the reaction Al(CH3)2* + RuCl2(CO)3* → Al(CH3)2Cl* + RuCl(CO)3* on Al/Ru-terminated RuAl(110) / r2SCAN+rVV10//rev-vdW-DF2 (remark: the same calculation in rev-vdW-DF2 missed its lab check; the saddle is only one stage's, and another may be higher; the barrier may be too low, as DFT didn't follow the whole path; the barrier may be far too high, as the path may not begin at the reactant's lowest pose; DFT didn't follow the whole path; the slab's lower magnetic state isn't used) / activation energy Ea (reference: reactants adsorbed separately): 2.51 eV
4H-SiC, P_C-V_Si associate, 4H polytype, charge -3, on the Si site with 4 C at 1.88 to 1.89 Å and the C site with 4 Si at 1.89 Å, atom: P with 3 Si at 2.18 Å, part of the defect / HSE06 ΔSCF on r2SCAN geometries (remark: such values missed their lab check, which had only other elements) / P 2p core-level binding energy shift relative to substitutional P on the Si site in charge state +1: -5.37 eV
amorphous oxide with a metal composition of In:Ga:Zn = 1:3:2, Zn atom (neighbours O at 1.95, 1.99 and 2.19 Å; H at 1.57 Å; nearest metal Ga at 2.84 Å; 1.57 Å from the defect) at an O vacancy holding one H (charge -1; as H on metal; the missing O was bonded to 2 Ga and 1 Zn; nearest metals Ga at 1.5 Å, Ga at 1.6 Å, Zn at 2.0 Å, Ga at 3.5 Å and Zn at 3.5 Å) / LAK on r2SCAN geometries (remark: such values missed their lab check; a learned potential made the glass; metals trap two of the electrons, and in HSE06 such forms are almost never as stable as charge +1) / ⁶⁷Zn NQCC (C_Q): 29.8 MHz / asymmetry parameter η of the electric field gradient tensor: 0.85
o-HfO2 (Pca2_1), Al_Hf-Ti_Hf associate, in its lowest form at each charge / DD-r2SCAN (remark: the pair may not be bound; the supercell may bias an open shell's anisotropy; not checked against measurements) / minimum eigenvalue of the elastic dipole tensor P(q = -3), electron chemical potential at the VBM (positive for a defect that expands the host): -0.6 eV / median eigenvalue of Pij for q = -3 and EF = Ev (positive = lattice expansion): 3.6 eV / largest principal value of the elastic dipole tensor in charge state -3 with the Fermi level at the VBM (positive for lattice expansion): 13.4 eV
Se-substituted InSb (F-43m, 6.25% Se occupancy on the Sb site, 9.0×10²⁰ cm⁻³), periodic array of neutral dopants, at the undoped r2SCAN+rVV10 lattice, no spin-orbit coupling / LAK on r2SCAN geometries (remark: the same calculation in HSE06 missed its lab check) / calculated doped-minus-undoped band gap difference using the host-like band edges: -0.163 eV
gaseous GaMe3(CO), name: carbonyltrimethylgallium / G0W0@ωB97X-D3(BJ)//ωB97X-D3(BJ) / negative of the energy of occupied level 1 relative to vacuum, counted from the highest, degenerate levels grouped: 9.6 eV
AlN, Li_Al-Sc_Al associate, charge +1, spin 3/2, about Cs symmetry, nucleus: Sc with 4 N at 2.03 to 2.08 Å, part of the defect, 3.02 Å from the atom with the most spin / r2SCAN on HSE06 geometries / site spin magnetisation (Voronoi-cell integration): 0.002 electrons
In:HfO2 in the non-polar Pbcn phase, with In on 6.25% of cation sites and compensating V_O on 1.56% of O sites, clamped to the polar phase's (001) plane at 0% biaxial strain, in its own lowest orientation, one quasi-random Hf30In2O63 cell / HSE06 on r2SCAN+rVV10 geometries (remark: not checked against measurements) / calculated band gap (counting any defect levels): 4.80 eV
gas-phase dissociative electron attachment e⁻ + IrCp(N2) → IrCp⁻ + N2 / CCSD(T)//ωB97X-D3(BJ) (remark: not checked against measurements) / Eth (thermochemical, 0 K): 0.20 eV
amorphous InGaO_x (In/Ga = 1/5), O atom (bonded to 3 Ga; 3.81 Å from the defect) at interstitial H (charge -1; as a hydroxyl; nearest metals Ga at 2.4 Å, Ga at 2.5 Å, Ga at 2.5 Å, Ga at 2.7 Å and Ga at 2.8 Å) / HSE06 on r2SCAN geometries (remark: such values missed their lab check; a learned potential made the glass; metals trap two of the electrons, and in HSE06 such forms are almost never as stable as charge +1) / ¹⁷O QCC (C_Q): 4.87 MHz
Si migration along the Σ5 (310)[001] symmetric tilt grain boundary in fcc Ir / PBEsol (remark: the same calculation in r2SCAN missed its lab check) / relative energy of substitutional Si, referenced to the most stable Si state there: 0.00 eV / energy of the Si–vacancy complex on Ir sites above the most stable Si configuration there: 1.40 eV / energy of the Si interstitial/interstitialcy relative to the lowest-energy Si configuration there: 0.03 eV
aqueous-phase oxidation of InCl2(H2O)-PH2 (a model cluster for InP) with H2O2 at the In-P bond, 3 further explicit waters, etchant at 1 mol/L, multistep oxidation / r2SCAN-D4/SMD//B3LYP-D4 (remark: this method missed its lab check; includes the metal's uptake of water; the metal may hold too few waters) / ΔG(TS2, In–O formation + H transfer) vs. separated reactants at 25 °C: 51.2 kJ/mol
OsAl (Pm-3m), free-standing 0.85 nm thick (110) film, 4 atomic layers / r²SCAN / g(EF), electronic density of states per atom at the Fermi level: 0.762 states/(eV atom)
monoclinic ZrO2, Ge_Zr defect, neutral, 1e20 defects/cm³ / HSE06 (partly with r2SCAN force constants) + T-matrix and Boltzmann transport (remark: the same calculation in r2SCAN missed its lab check; the host's anharmonic force constants fit less well than usual) / average inverse relaxation time for phonon-defect scattering at 1.5 THz (mass term only): 0.020 ns⁻¹ / average inverse relaxation time for phonon-defect scattering at 2 THz (mass term only): 0.065 ns⁻¹ / average inverse relaxation time for phonon-defect scattering at 3 THz (mass term only): 0.46 ns⁻¹ / average inverse relaxation time for phonon-defect scattering at 4 THz (mass term only): 1.7 ns⁻¹ / average inverse relaxation time for phonon-defect scattering at 6 THz (mass term only): 5.8 ns⁻¹ / average inverse relaxation time for phonon-defect scattering at 8 THz (mass term only): 6.0 ns⁻¹
the reaction AlH(CH3)2* + CuCl* → AlH(CH3)2Cl* + Cu* on Al/Cu-terminated θ-CuAl2(101) / optB88-vdW//rev-vdW-DF2 (remark: this method puts whole depositions too far uphill; a bond is so stretched that an adsorbate may be little more than its pieces) / energy change of the surface reaction, each species adsorbed on its own: -0.19 eV
amorphous In2O3, O atom (neighbours In at 2.16 Å (which has 5 O), In at 2.19 Å (5 O), In at 2.24 Å (5 O); 2.52 Å from the defect) at an O vacancy with one H 3.3 Å away (charge -1; as H on metal; the missing O was bonded to 3 In; the metals nearest to the vacant site are In at 1.4 Å, In at 1.9 Å, In at 2.3 Å, In at 3.1 Å and In at 3.8 Å) / LAK ΔSCF on r2SCAN geometries (remark: not checked against measurements; a learned potential made the glass; metals trap two of the electrons, and in HSE06 such forms are almost never as stable as charge +1; without the cell's charged background, about 0.2 eV higher per unit of positive charge) / O 1s chemical shift in binding energy, referenced to the average of all O sites in the defect-free film: -1.23 eV